Calculated properties

Formula; Space group; Case; Method; Remark; −ΔE_RPA for O2 uptake [eV per molecule]
ScNiGe; Pnma; reaction: uptake_O2; the RPA on a reaction (on r2SCAN's orbitals, with some energies from r2SCAN); with the correction of another form of a product; 10.56
MgGa2SiN4; Pmn21; reaction: uptake_O2; the RPA on a reaction (on r2SCAN's orbitals, with some energies from r2SCAN); from its rivals; 7.31